Calculated properties

r2SCAN gives Sr on Zr's site next to Sr on Zr's site in monoclinic ZrO2 (P21/c) a lowest energy found relative to the nearest pair (charge -4, 4.56 Å apart) of -0.14 eV.
r2SCAN gives Be on Ga's site next to Sn on Ga's site in zinc-blende GaAs (F-43m) a lowest energy found relative to the nearest pair (charge 0, 5.67 Å apart) of 0.09 eV.
r2SCAN gives a pair made of Mg substituting for Hf and F substituting for O (MgHf–FO) in polar orthorhombic HfO₂ (Pca2₁) a lowest energy found relative to the nearest pair (charge -1, 4.8 Å apart) of 0.55 eV and a lowest energy found relative to the nearest pair (charge -1, 4.94 Å apart) of 0.54 eV.
r2SCAN predicts that a pair made of a Zn vacancy and Al substituting for Zn (VZn–AlZn) in InGaZnO₄ (P2/m) (ordered alloy) has a lowest energy found relative to the nearest pair (charge -1, 4.61 Å apart) of 0.23 eV and a lowest energy found relative to the nearest pair (charge -1, 4.68 Å apart) of 0.15 eV.
r2SCAN predicts that Al on Ge's site next to Ga on Ge's site in diamond-cubic Ge (Fd-3m) has a lowest energy found relative to the nearest pair (charge -2, 4.01 Å apart) of -0.39 eV, a lowest energy found relative to the nearest pair (charge -2, 4.71 Å apart) of -0.44 eV and a lowest energy found relative to the nearest pair (charge -2, 5.68 Å apart) of -0.47 eV.
r2SCAN predicts that a pair made of S substituting for N and B substituting for Al (SN–BAl) in 2H-AlN has a lowest energy found relative to the nearest pair (charge +1, 3.08 Å apart) of 1.40 eV, a lowest energy found relative to the nearest pair (charge +1, 3.64 Å apart) of 1.16 eV and a lowest energy found relative to the nearest pair (charge +1, 4.37 Å apart) of 0.99 eV.
r2SCAN predicts that a pair made of F substituting for N and C substituting for Ga (FN–CGa) in wurtzite GaN has a lowest energy found relative to the nearest pair (charge +3, 3.23 Å apart) of 1.98 eV, a lowest energy found relative to the nearest pair (charge +3, 3.73 Å apart) of 1.77 eV, a lowest energy found relative to the nearest pair (charge +3, 3.74 Å apart) of 1.75 eV and a lowest energy found relative to the nearest pair (charge +3, 4.54 Å apart) of 1.61 eV.
r2SCAN predicts that a pair made of S substituting for O and Li substituting for Ga (SO–LiGa) in monoclinic Ga₂O₃ has a lowest energy found relative to the nearest pair (charge -2, 3.3 Å apart) of 0.37 eV, a lowest energy found relative to the nearest pair (charge -2, 3.55 Å apart) of 0.36 eV, a lowest energy found relative to the nearest pair (charge -2, 4.29 Å apart) of 0.45 eV and a lowest energy found relative to the nearest pair (charge -2, 4.49 Å apart) of 0.36 eV.
r2SCAN predicts that a pair made of Si substituting for Ga and Si substituting for Ga (SiGa–SiGa) in zinc-blende GaP (F4̄3m) has a lowest energy found relative to the nearest pair (charge +2, 5.45 Å apart) of -0.14 eV.
r2SCAN predicts that a pair made of Re substituting for Mo and P substituting for S (ReMo–PS) in 2H-MoS₂ (P6₃/mmc) has a lowest energy found relative to the nearest pair (charge 0, 3.98 Å apart) of 0.27 eV, a lowest energy found relative to the nearest pair (charge 0, 4.61 Å apart) of 0.49 eV and a lowest energy found relative to the nearest pair (charge 0, 5.08 Å apart) of 0.29 eV.
r2SCAN gives a pair made of F substituting for O and F substituting for O (FO–FO) in MgO (Fm3̄m) a lowest energy found relative to the nearest pair (charge +2, 4.21 Å apart) of -0.04 eV.
r2SCAN gives a pair made of Na substituting for Zn and Cl substituting for O (NaZn–ClO) in zincite (ZnO) a lowest energy found relative to the nearest pair (charge 0, 3.23 Å apart) of 0.14 eV, a lowest energy found relative to the nearest pair (charge 0, 3.79 Å apart) of 0.27 eV and a lowest energy found relative to the nearest pair (charge 0, 4.57 Å apart) of 0.33 eV.
r2SCAN predicts that a pair made of Ge substituting for Al and Ge substituting for Al (GeAl–GeAl) in alpha-Al₂O₃ (R3̄c) has a lowest energy found relative to the nearest pair (charge +2, 3.85 Å apart) of -0.07 eV.